Relaxed structures from a DFT study of a Si dangling bond (backed by three O) near the interface of SiO2 on Si(001) (model 3)

They can include metastable forms and reference structures, such as a clean host or a free molecule. Learned potentials proposed many of the starting structures, and made any amorphous part.

A reaction's end (H8O70Si133), relaxed in r2SCAN:
211
Lattice="10.8886 0 0 0 10.8886 0 0.5359 0.1607 30.0152" pbc="T T T"
O 2.82 8.199 0.149
O 8.331 2.709 0.238
Si 4.408 4.115 0.628
Si 1.664 7.109 0.602
Si 3.938 9.324 0.622
Si 1.297 1.303 0.722
Si 9.158 9.105 0.737
Si 7.258 1.565 0.761
Si 9.441 3.783 0.824
Si 7.463 7.388 0.764
Si 2.825 5.416 1.843
Si 5.586 8.218 1.938
Si 2.839 0.042 1.969
Si 5.687 2.778 2.048
Si 8.331 5.526 1.963
Si 0.101 8.213 1.971
Si 8.311 10.85 2.088
Si 0.052 2.634 2.176
Si 4.238 1.394 3.325
Si 1.497 4.098 3.324
Si 4.229 6.769 3.257
Si 1.465 9.575 3.347
Si 6.993 4.169 3.396
Si 9.722 6.795 3.376
Si 6.851 9.573 3.405
Si 9.638 1.274 3.513
Si 2.861 8.158 4.635
Si 2.864 2.744 4.692
Si 0.17 5.441 4.74
Si 5.565 5.474 4.719
Si 8.286 8.173 4.689
Si 5.541 0.048 4.763
Si 8.3 2.743 4.758
Si 0.151 10.854 4.815
Si 1.51 1.381 6.091
Si 6.923 1.398 6.111
Si 4.217 4.101 6.076
Si 9.688 4.08 6.1
Si 1.528 6.822 6.068
Si 6.936 6.828 6.081
Si 4.183 9.523 6.062
Si 9.637 9.501 6.11
Si 8.303 5.446 7.429
Si 2.868 5.462 7.449
Si 0.136 8.15 7.439
Si 5.565 8.189 7.437
Si 2.845 10.888 7.441
Si 0.146 2.72 7.467
Si 5.568 2.752 7.457
Si 8.291 10.902 7.453
Si 4.204 1.376 8.787
Si 9.657 1.363 8.832
Si 1.511 4.085 8.809
Si 6.948 4.098 8.814
Si 4.225 6.823 8.825
Si 9.672 6.788 8.796
Si 1.477 9.528 8.803
Si 6.915 9.552 8.81
Si 8.29 8.154 10.122
Si 2.874 2.729 10.173
Si 8.292 2.733 10.194
Si 11.028 5.425 10.16
Si 5.598 5.457 10.178
Si 2.843 8.186 10.177
Si 5.548 10.933 10.158
Si 11.019 10.878 10.182
Si 1.518 1.356 11.523
Si 6.88 1.398 11.549
Si 4.247 4.089 11.542
Si 1.501 6.773 11.521
Si 6.964 6.815 11.537
Si 9.625 9.495 11.497
Si 4.192 9.589 11.527
Si 9.678 4.088 11.551
Si 10.959 8.085 12.836
Si 5.579 8.222 12.82
Si 8.216 10.843 12.814
Si 11.058 2.708 12.87
Si 2.906 5.45 12.896
Si 8.323 5.453 12.926
Si 5.565 2.773 12.991
Si 2.85 10.924 12.954
Si 9.598 1.311 14.078
Si 1.429 9.433 14.134
Si 1.562 4.055 14.237
Si 4.278 6.892 14.21
Si 9.664 6.789 14.34
Si 6.889 9.523 14.261
Si 4.203 1.41 14.387
Si 6.971 4.157 14.351
Si 10.883 10.746 15.395
Si 8.379 2.673 15.544
Si 2.811 8.174 15.53
Si 11.101 5.387 15.605
Si 5.761 5.756 15.655
Si 8.263 8.192 15.651
Si 5.582 10.899 15.681
Si 3.045 2.971 15.767
O 1.068 0.877 16.105
Si 10.114 3.638 16.799
Si 7.265 1.145 16.934
Si 4.214 4.629 16.873
Si 1.787 6.563 16.905
Si 4.002 9.63 16.897
Si 9.405 9.753 16.92
Si 0.826 1.996 17.253
O 2.34 2.599 17.261
Si 6.907 7.127 17.257
O 3.012 5.609 17.438
O 8.347 10.904 17.449
H 3.095 10.563 17.623
O 6.739 1.983 18.234
O 5.008 4.004 18.151
H 9.716 4.015 18.168
O 1.073 7.208 18.22
O 9.989 8.993 18.254
Si 5.373 8.53 18.391
O 11.205 1.191 18.563
Si 6.303 3.396 18.889
O 7.551 4.44 18.903
O 9.554 6.431 18.954
Si 10.613 7.67 18.97
Si 7.977 6.009 19.121
O 5.991 9.804 19.252
O 4.753 7.511 19.534
Si 10.909 1.21 20.149
O 5.832 3.112 20.394
O 9.315 1.145 20.496
O 11.032 8.104 20.472
O 0.645 2.583 20.696
O 7.696 6.305 20.707
Si 5.643 10.388 20.729
O 4.651 0.774 20.754
O 0.686 10.751 20.775
O 3.237 2.945 21.003
Si 4.546 7.655 21.14
Si 4.699 2.325 21.227
O 1.572 4.951 21.41
Si 10.919 9.412 21.421
O 7.022 10.882 21.39
O 3.02 7.256 21.492
O 4.907 9.189 21.549
Si 8.585 0.23 21.631
Si 1.768 3.331 21.575
O 9.335 9.684 21.657
O 5.503 6.666 21.98
Si 6.995 6.078 22.155
Si 2.312 6.061 22.326
O 6.964 4.517 22.611
O 5.182 2.493 22.768
O 0.761 9.146 22.83
O 8.757 0.951 23.06
O 1.526 2.808 23.081
O 3.466 5.235 23.107
O 7.721 6.91 23.339
O 1.33 6.676 23.446
Si 6.187 3.472 23.587
H 1.977 3.218 23.826
Si 0.646 8.034 23.996
O 9.999 7.713 24.298
O 7.186 2.533 24.438
Si 8.096 1.198 24.505
Si 3.922 5.112 24.642
O 5.336 4.344 24.653
Si 8.557 7.159 24.699
O 7.213 10.773 24.923
H 3.57 10.577 25.178
O 2.75 4.213 25.314
O 4.067 6.572 25.305
O 1.342 8.561 25.339
O 9.317 1.47 25.527
O 8.708 5.758 25.514
O 7.862 8.272 25.658
O 5.392 8.863 25.712
O 2.861 10.712 25.811
Si 6.871 9.53 25.918
H 9.863 10.173 26.049
O 0.758 2.715 26.163
Si 4.545 7.65 26.416
H 9.792 9.506 26.358
Si 2.154 9.406 26.456
Si 2.046 3.573 26.62
Si 10.169 2.242 26.657
O 9.358 3.6 27.031
Si 8.975 5.177 27.003
O 3.247 8.356 27.068
O 3.132 2.631 27.346
O 5.314 4.15 27.416
O 6.929 10.154 27.42
O 5.427 6.834 27.51
O 1.65 4.795 27.594
O 1.18 9.969 27.61
O 5.399 1.445 27.724
O 10.195 6.034 27.674
O 10.383 1.183 27.87
O 7.62 5.369 27.855
Si 4.589 2.815 28.008
Si 6.033 5.446 28.099
Si 6.161 0.222 28.482
Si 0.586 5.538 28.551
Si 11.056 10.769 28.582
O 9.947 9.733 29.174
O 1.373 6.741 29.29
H 7.71 7.311 29.346
O 5.1 10.194 29.296
O 7.228 0.914 29.474
O 4.445 3.101 29.598
O 10.911 4.459 29.606
H 2.36 2.396 29.737
O 5.754 5.371 29.702
O 0.944 0.358 29.914

A reaction's end (H8O70Si133), relaxed in r2SCAN:
211
Lattice="10.8886 0 0 0 10.8886 0 0.5359 0.1607 30.0152" pbc="T T T"
O 2.847 8.209 0.137
O 8.331 2.726 0.252
Si 1.257 1.198 0.612
Si 4.402 4.166 0.614
Si 1.675 7.13 0.594
Si 3.972 9.313 0.648
Si 7.275 1.583 0.799
Si 9.45 3.792 0.836
Si 7.456 7.374 0.799
Si 9.108 9.116 0.777
Si 2.825 5.44 1.85
Si 2.826 0.036 1.939
Si 5.666 2.795 2.031
Si 8.333 5.518 1.987
Si 0.093 8.224 1.954
Si 5.594 8.209 1.972
Si 0.077 2.588 2.114
Si 8.301 10.863 2.137
Si 4.22 1.399 3.304
Si 1.494 4.077 3.293
Si 4.221 6.774 3.279
Si 1.462 9.574 3.338
Si 6.98 4.166 3.399
Si 9.727 6.803 3.376
Si 6.842 9.578 3.435
Si 9.66 1.287 3.516
Si 2.852 8.164 4.643
Si 2.86 2.746 4.683
Si 0.17 5.427 4.722
Si 5.562 5.474 4.729
Si 8.29 8.174 4.699
Si 5.519 0.057 4.764
Si 8.301 2.745 4.754
Si 0.159 10.855 4.816
Si 1.512 1.384 6.093
Si 6.92 1.399 6.105
Si 4.212 4.098 6.077
Si 9.684 4.084 6.098
Si 1.522 6.812 6.062
Si 6.936 6.829 6.087
Si 4.172 9.529 6.069
Si 9.641 9.504 6.113
Si 8.303 5.447 7.433
Si 2.865 5.46 7.449
Si 0.135 8.145 7.437
Si 5.562 8.193 7.438
Si 2.84 10.892 7.45
Si 0.142 2.721 7.465
Si 5.568 2.752 7.456
Si 8.288 10.903 7.452
Si 4.205 1.377 8.79
Si 9.654 1.364 8.831
Si 1.508 4.084 8.81
Si 6.947 4.098 8.816
Si 4.223 6.824 8.824
Si 9.67 6.788 8.8
Si 1.474 9.525 8.805
Si 6.913 9.553 8.811
Si 8.287 8.155 10.124
Si 2.873 2.73 10.174
Si 8.291 2.734 10.196
Si 11.027 5.425 10.162
Si 5.596 5.458 10.179
Si 2.842 8.186 10.179
Si 5.548 10.932 10.161
Si 11.015 10.877 10.182
Si 1.516 1.355 11.523
Si 4.245 4.091 11.543
Si 1.501 6.772 11.523
Si 6.963 6.815 11.54
Si 9.623 9.494 11.499
Si 4.191 9.588 11.53
Si 6.878 1.398 11.551
Si 9.678 4.088 11.554
Si 10.957 8.083 12.837
Si 5.579 8.221 12.825
Si 8.213 10.841 12.816
Si 11.058 2.707 12.872
Si 2.905 5.45 12.901
Si 8.322 5.453 12.93
Si 5.564 2.774 12.991
Si 2.849 10.924 12.955
Si 9.596 1.308 14.078
Si 1.429 9.43 14.134
Si 1.563 4.054 14.243
Si 4.278 6.889 14.216
Si 9.664 6.787 14.344
Si 6.89 9.521 14.265
Si 4.203 1.411 14.387
Si 6.97 4.155 14.354
Si 10.883 10.744 15.394
Si 8.381 2.673 15.546
Si 2.809 8.172 15.532
Si 11.101 5.384 15.612
Si 5.762 5.752 15.66
Si 8.267 8.192 15.657
Si 5.584 10.903 15.68
Si 3.047 2.97 15.773
O 1.07 0.887 16.084
Si 10.115 3.633 16.807
Si 7.266 1.147 16.936
Si 4.214 4.628 16.883
Si 1.785 6.563 16.913
Si 4.003 9.634 16.89
Si 9.408 9.754 16.928
Si 0.827 1.986 17.251
O 2.341 2.592 17.264
Si 6.914 7.12 17.261
O 3.01 5.607 17.442
O 8.348 10.905 17.449
H 3.097 10.564 17.621
O 6.744 1.989 18.235
O 5.01 4.007 18.16
H 9.71 4.012 18.173
O 1.069 7.209 18.226
O 9.989 8.994 18.263
Si 5.373 8.524 18.375
O 11.211 1.153 18.546
Si 6.304 3.397 18.9
O 7.551 4.445 18.922
O 9.553 6.433 18.968
Si 10.612 7.673 18.984
Si 7.977 6.013 19.144
O 6.005 9.787 19.239
O 4.735 7.504 19.503
Si 10.924 1.177 20.135
O 5.837 3.106 20.403
O 9.332 1.112 20.485
O 11.03 8.102 20.486
O 0.661 2.555 20.665
O 7.703 6.309 20.733
Si 5.666 10.358 20.724
O 4.689 0.752 20.752
O 0.716 10.733 20.774
O 3.25 2.891 21.025
Si 4.528 7.639 21.111
Si 4.721 2.296 21.24
O 1.606 4.924 21.316
O 7.052 10.826 21.383
Si 1.775 3.312 21.546
O 2.997 7.254 21.456
O 4.917 9.161 21.53
Si 10.957 9.404 21.451
Si 8.605 0.222 21.641
O 9.382 9.695 21.725
O 5.467 6.624 21.935
Si 6.965 6.081 22.167
Si 2.292 6.042 22.263
O 6.953 4.523 22.634
O 5.215 2.463 22.776
O 0.828 9.124 22.841
O 8.731 1.005 23.041
O 1.487 2.851 23.066
O 3.443 5.237 23.077
O 1.253 6.604 23.35
O 7.615 6.941 23.376
Si 6.18 3.472 23.606
H 1.926 3.297 23.797
Si 0.633 7.968 23.965
O 9.951 7.719 24.151
Si 8.101 1.224 24.503
O 7.193 2.566 24.48
Si 3.896 5.144 24.613
O 5.282 4.326 24.65
Si 8.543 7.199 24.676
O 7.213 10.804 24.917
O 2.691 4.288 25.302
O 4.082 6.602 25.265
O 1.296 8.336 25.36
O 9.341 1.461 25.514
O 8.721 5.801 25.497
H 2.412 10.459 25.487
O 7.934 8.345 25.661
O 5.422 8.881 25.741
Si 6.892 9.559 25.914
O 0.782 2.69 26.216
Si 4.51 7.69 26.392
Si 2.003 9.4 26.419
Si 2.06 3.592 26.611
Si 10.158 2.241 26.662
O 9.355 3.619 26.998
Si 8.996 5.207 26.977
O 3.2 8.401 27.006
O 3.234 2.643 27.227
H 3.163 0.798 27.372
O 5.397 4.176 27.409
O 0.741 9.767 27.412
O 6.971 10.199 27.415
O 5.38 6.859 27.506
O 10.25 6.026 27.632
O 1.703 4.749 27.666
O 5.434 1.474 27.801
O 7.65 5.449 27.842
O 2.952 10.835 27.78
O 10.322 1.188 27.889
Si 4.644 2.875 28.002
Si 6.06 5.507 28.09
H 3.746 10.506 28.227
Si 6.235 0.237 28.508
Si 10.918 10.692 28.527
Si 0.61 5.545 28.552
O 9.771 9.761 29.214
O 1.399 6.754 29.278
O 5.155 10.183 29.301
H 7.704 7.33 29.376
O 7.284 0.905 29.513
H 2.322 2.269 29.605
O 4.371 3.194 29.566
O 10.895 4.501 29.617
O 5.777 5.403 29.694
O 0.912 0.223 29.832

A reaction's end (H8O70Si133), relaxed in r2SCAN:
211
Lattice="10.8886 0 0 0 10.8886 0 0.5359 0.1607 30.0152" pbc="T T T"
O 2.815 8.195 0.143
O 8.323 2.707 0.249
Si 4.401 4.107 0.644
Si 1.659 7.106 0.602
Si 3.937 9.317 0.617
Si 1.285 1.288 0.716
Si 7.252 1.565 0.777
Si 9.435 3.779 0.835
Si 7.453 7.379 0.774
Si 9.136 9.101 0.755
Si 2.82 5.416 1.85
Si 5.577 8.214 1.944
Si 2.836 0.037 1.964
Si 8.326 5.521 1.974
Si 0.095 8.21 1.97
Si 5.679 2.772 2.063
Si 8.302 10.849 2.105
Si 0.05 2.625 2.178
Si 4.23 1.386 3.331
Si 1.493 4.093 3.326
Si 4.224 6.767 3.265
Si 1.462 9.571 3.346
Si 6.987 4.166 3.405
Si 9.72 6.793 3.38
Si 6.842 9.569 3.414
Si 9.637 1.272 3.522
Si 2.857 8.158 4.639
Si 2.861 2.742 4.695
Si 0.168 5.438 4.743
Si 5.562 5.474 4.726
Si 8.284 8.171 4.694
Si 5.535 0.044 4.771
Si 8.298 2.741 4.764
Si 0.152 10.851 4.818
Si 1.51 1.379 6.096
Si 6.921 1.396 6.115
Si 4.215 4.098 6.08
Si 9.687 4.079 6.105
Si 1.526 6.82 6.071
Si 6.936 6.827 6.086
Si 4.179 9.521 6.068
Si 9.637 9.499 6.113
Si 8.304 5.446 7.434
Si 0.137 8.149 7.442
Si 5.566 8.189 7.441
Si 2.845 10.888 7.446
Si 0.146 2.719 7.47
Si 5.569 2.752 7.46
Si 2.869 5.461 7.452
Si 8.293 10.902 7.456
Si 4.207 1.376 8.79
Si 9.659 1.363 8.834
Si 1.513 4.084 8.812
Si 6.95 4.098 8.817
Si 4.227 6.823 8.827
Si 9.674 6.787 8.8
Si 1.478 9.528 8.806
Si 6.917 9.552 8.813
Si 8.293 8.155 10.124
Si 2.878 2.73 10.175
Si 8.296 2.735 10.196
Si 11.032 5.426 10.162
Si 5.602 5.459 10.18
Si 2.848 8.188 10.179
Si 5.553 10.934 10.161
Si 11.023 10.88 10.184
Si 1.523 1.357 11.524
Si 4.252 4.091 11.542
Si 1.508 6.775 11.521
Si 6.969 6.817 11.539
Si 9.629 9.497 11.497
Si 4.197 9.59 11.529
Si 6.885 1.4 11.551
Si 9.684 4.089 11.553
Si 10.966 8.089 12.834
Si 5.588 8.225 12.823
Si 8.223 10.846 12.815
Si 11.066 2.711 12.871
Si 2.914 5.453 12.897
Si 8.33 5.456 12.928
Si 5.572 2.778 12.99
Si 2.857 10.928 12.955
Si 9.607 1.312 14.08
Si 1.435 9.437 14.132
Si 1.571 4.058 14.238
Si 4.288 6.893 14.211
Si 9.675 6.793 14.338
Si 6.898 9.527 14.263
Si 4.212 1.416 14.385
Si 6.978 4.16 14.352
Si 10.894 10.751 15.399
Si 8.388 2.677 15.543
Si 2.819 8.176 15.524
Si 11.111 5.392 15.604
Si 8.279 8.197 15.649
Si 5.775 5.76 15.657
Si 5.593 10.91 15.679
Si 3.059 2.978 15.765
O 1.078 0.884 16.107
Si 10.122 3.644 16.798
Si 7.277 1.152 16.937
Si 4.228 4.634 16.876
Si 1.799 6.567 16.904
Si 4.01 9.638 16.881
Si 9.417 9.758 16.923
Si 0.838 2.006 17.252
O 2.352 2.607 17.258
Si 6.93 7.129 17.255
O 3.022 5.612 17.437
O 8.359 10.91 17.449
H 3.107 10.565 17.621
O 6.759 1.996 18.237
O 5.022 4.01 18.154
H 9.72 4.021 18.166
O 1.084 7.213 18.217
O 10.001 8.999 18.259
Si 5.391 8.537 18.358
O 0.335 1.209 18.569
Si 6.318 3.407 18.895
O 7.563 4.456 18.917
O 9.568 6.436 18.961
Si 10.627 7.675 18.972
Si 7.991 6.023 19.143
O 6.01 9.816 19.214
O 4.768 7.506 19.486
Si 10.927 1.209 20.153
O 5.852 3.124 20.4
O 9.333 1.143 20.495
O 11.05 8.103 20.475
O 4.68 0.78 20.739
O 0.667 2.567 20.729
O 7.729 6.316 20.736
Si 5.662 10.387 20.696
O 0.706 10.746 20.765
O 3.263 2.941 21.017
Si 4.551 7.647 21.091
Si 4.728 2.324 21.233
O 3.029 7.22 21.432
Si 10.938 9.412 21.419
O 7.041 10.865 21.367
O 1.583 4.927 21.453
O 4.916 9.181 21.486
Si 8.598 0.226 21.626
Si 1.796 3.311 21.601
O 9.355 9.685 21.66
O 5.499 6.659 21.938
Si 6.991 6.098 22.171
Si 2.348 6.056 22.325
O 6.97 4.539 22.636
O 5.22 2.487 22.771
O 0.785 9.158 22.828
O 8.758 0.952 23.053
O 1.588 2.777 23.113
O 3.504 5.246 23.12
O 7.643 6.953 23.384
O 1.397 6.696 23.457
Si 6.206 3.475 23.602
H 3.503 9.218 23.732
H 1.992 3.26 23.843
H 3.602 8.488 23.788
Si 0.649 8.028 23.976
O 9.999 7.648 24.163
O 7.226 2.552 24.448
Si 8.105 1.195 24.503
O 5.338 4.32 24.678
Si 3.933 5.104 24.662
Si 8.566 7.193 24.692
O 7.205 10.789 24.921
O 2.738 4.205 25.312
H 2.329 0.511 25.419
O 4.071 6.546 25.358
O 1.219 8.557 25.376
O 9.336 1.426 25.529
O 8.702 5.796 25.519
O 8.012 8.371 25.668
O 5.491 8.79 25.745
O 2.852 10.663 25.742
Si 6.918 9.545 25.931
O 0.772 2.665 26.167
Si 4.552 7.66 26.435
Si 2.091 9.412 26.436
Si 2.036 3.57 26.623
Si 10.159 2.229 26.656
O 9.366 3.608 26.992
Si 8.961 5.186 26.996
O 3.246 8.422 27.018
O 3.123 2.623 27.343
O 5.285 4.158 27.433
O 6.957 10.186 27.427
O 1.617 4.786 27.586
O 5.378 6.838 27.576
O 1.089 9.95 27.588
O 5.391 1.452 27.746
O 10.173 6.033 27.692
O 7.596 5.36 27.838
O 10.353 1.189 27.89
Si 4.575 2.816 28.023
Si 6.014 5.447 28.119
Si 6.162 0.226 28.489
Si 0.568 5.535 28.558
Si 11.013 10.763 28.595
O 9.898 9.743 29.192
O 1.373 6.732 29.287
O 5.105 10.18 29.29
H 7.706 7.303 29.355
O 7.217 0.917 29.495
O 4.414 3.105 29.611
O 10.905 4.454 29.615
H 2.335 2.376 29.721
O 5.772 5.348 29.726
O 0.934 0.336 29.913

A reaction's end (H8O70Si133), relaxed in HSE06:
211
Lattice="10.8886 0 0 0 10.8886 0 0.5359 0.1607 30.0152" pbc="T T T"
O 2.826 8.187 0.189
O 8.319 2.711 0.274
Si 4.403 4.114 0.643
Si 1.668 7.102 0.635
Si 1.299 1.268 0.718
Si 3.944 9.309 0.653
Si 7.25 1.566 0.788
Si 7.471 7.384 0.8
Si 9.159 9.109 0.761
Si 9.439 3.775 0.851
Si 2.831 5.414 1.87
Si 2.833 0.025 1.99
Si 8.333 5.519 1.993
Si 0.1 8.21 1.991
Si 5.59 8.207 1.966
Si 5.674 2.771 2.067
Si 8.304 10.847 2.109
Si 0.053 2.605 2.177
Si 4.23 1.384 3.341
Si 1.495 4.079 3.327
Si 4.23 6.763 3.281
Si 6.984 4.164 3.41
Si 9.723 6.791 3.394
Si 1.462 9.566 3.368
Si 6.849 9.567 3.423
Si 9.636 1.267 3.528
Si 2.859 8.151 4.649
Si 2.86 2.737 4.701
Si 0.172 5.428 4.743
Si 5.563 5.468 4.735
Si 8.285 8.167 4.7
Si 5.537 0.042 4.774
Si 8.295 2.738 4.764
Si 0.147 10.848 4.827
Si 1.506 1.377 6.099
Si 6.919 1.393 6.115
Si 4.212 4.094 6.082
Si 9.684 4.075 6.102
Si 1.526 6.811 6.072
Si 6.934 6.824 6.089
Si 4.179 9.518 6.069
Si 9.633 9.495 6.117
Si 8.302 5.441 7.429
Si 0.133 8.142 7.436
Si 5.562 8.185 7.44
Si 2.841 10.883 7.443
Si 0.14 2.716 7.467
Si 5.565 2.747 7.456
Si 2.865 5.456 7.451
Si 8.287 10.898 7.453
Si 4.202 1.373 8.782
Si 9.652 1.36 8.828
Si 1.506 4.082 8.806
Si 6.945 4.094 8.808
Si 4.221 6.82 8.822
Si 9.669 6.784 8.791
Si 1.472 9.522 8.796
Si 6.912 9.55 8.807
Si 8.287 8.151 10.112
Si 2.871 2.726 10.162
Si 8.287 2.729 10.185
Si 11.025 5.425 10.151
Si 5.595 5.454 10.167
Si 2.837 8.183 10.168
Si 5.546 10.931 10.151
Si 11.015 10.873 10.17
Si 1.514 1.351 11.505
Si 6.876 1.396 11.541
Si 4.244 4.086 11.526
Si 9.672 4.088 11.533
Si 1.497 6.773 11.511
Si 6.959 6.814 11.521
Si 9.621 9.493 11.483
Si 4.185 9.588 11.511
Si 11.054 2.707 12.84
Si 10.955 8.088 12.822
Si 5.572 8.22 12.797
Si 8.214 10.838 12.799
Si 2.906 5.449 12.877
Si 8.316 5.452 12.904
Si 2.846 10.923 12.934
Si 5.558 2.772 12.975
Si 9.6 1.313 14.052
Si 1.427 9.439 14.117
Si 1.555 4.052 14.203
Si 4.275 6.892 14.188
Si 6.876 9.52 14.237
Si 6.962 4.161 14.326
Si 9.652 6.789 14.314
Si 4.195 1.407 14.366
Si 10.872 10.747 15.374
Si 8.372 2.674 15.504
Si 2.812 8.174 15.505
Si 11.096 5.385 15.56
Si 5.755 5.759 15.633
Si 8.236 8.178 15.624
Si 3.03 2.97 15.734
Si 5.575 10.898 15.657
O 1.038 0.849 16.139
Si 10.102 3.644 16.752
Si 4.204 4.626 16.837
Si 7.259 1.151 16.898
Si 1.781 6.556 16.862
Si 4.002 9.627 16.878
Si 9.378 9.745 16.87
Si 0.81 2.01 17.24
O 2.323 2.606 17.222
Si 6.893 7.124 17.248
O 3.002 5.605 17.397
O 8.339 10.907 17.403
H 3.093 10.561 17.595
O 5.006 4.003 18.108
H 9.69 4.04 18.11
O 6.743 1.999 18.193
O 1.051 7.196 18.168
O 9.976 8.983 18.192
Si 5.37 8.536 18.382
O 11.203 1.274 18.592
Si 6.295 3.402 18.856
O 7.539 4.449 18.888
O 9.539 6.432 18.928
Si 10.597 7.668 18.914
Si 7.967 6.012 19.119
O 5.985 9.814 19.233
O 4.771 7.522 19.536
Si 10.906 1.239 20.17
O 5.817 3.122 20.357
O 11.022 8.118 20.407
O 9.32 1.17 20.528
O 4.662 0.784 20.735
O 7.714 6.298 20.712
Si 5.652 10.401 20.711
O 0.642 2.584 20.779
O 0.682 10.761 20.758
O 3.235 2.928 21.012
Si 4.576 7.676 21.142
Si 4.709 2.33 21.212
O 1.619 4.977 21.377
Si 10.907 9.409 21.365
O 7.032 10.889 21.363
O 3.053 7.273 21.496
O 4.918 9.212 21.537
Si 8.586 0.235 21.641
Si 1.79 3.366 21.58
O 9.336 9.689 21.631
O 5.543 6.71 21.991
Si 7.026 6.104 22.172
Si 2.341 6.08 22.316
O 6.96 4.549 22.633
O 5.202 2.51 22.741
O 0.773 9.116 22.757
O 8.74 0.922 23.082
O 1.567 2.939 23.126
O 3.476 5.256 23.121
O 1.326 6.67 23.413
O 7.771 6.93 23.351
Si 6.187 3.481 23.586
H 1.151 10.768 23.699
H 2.001 3.43 23.834
H 1.154 1.373 24.001
Si 0.678 8.04 23.967
O 10.043 7.743 24.32
O 1.028 0.509 24.412
O 7.19 2.542 24.419
Si 8.079 1.195 24.523
O 5.315 4.318 24.66
Si 3.925 5.121 24.658
Si 8.594 7.205 24.719
O 7.17 10.796 24.947
O 1.443 8.613 25.241
O 2.726 4.247 25.323
O 4.092 6.567 25.327
O 8.731 5.81 25.543
O 9.27 1.47 25.565
O 7.931 8.353 25.655
O 5.424 8.827 25.773
Si 6.873 9.548 25.944
H 2.961 10.556 25.964
O 0.74 2.749 26.185
Si 2.174 9.425 26.441
Si 4.539 7.642 26.454
Si 2.036 3.591 26.634
Si 10.154 2.238 26.662
O 9.351 3.609 27.029
Si 8.982 5.187 27.018
O 3.222 8.33 27.084
O 3.136 2.639 27.328
O 5.337 4.131 27.438
O 6.931 10.175 27.445
O 1.085 9.919 27.537
O 1.66 4.794 27.632
O 5.399 6.81 27.555
O 10.204 6.024 27.706
O 5.364 1.431 27.772
O 10.378 1.178 27.872
O 7.621 5.383 27.858
Si 4.579 2.817 28.025
Si 6.039 5.434 28.122
Si 6.155 0.221 28.514
Si 0.588 5.53 28.585
Si 11.044 10.75 28.561
O 9.936 9.746 29.203
O 1.374 6.723 29.334
O 5.114 10.18 29.334
H 7.718 7.299 29.386
O 7.213 0.926 29.504
O 4.406 3.126 29.606
O 10.907 4.454 29.636
O 5.777 5.348 29.725
H 2.384 2.38 29.768
O 0.999 0.326 29.858
